NaFeN (space group P6$_{3}$mc), +0.5% biaxial strain in the (10-10) plane; PET-OMat-S+D3(BJ) (machine-learned potential); volume 12.6 A^3/atom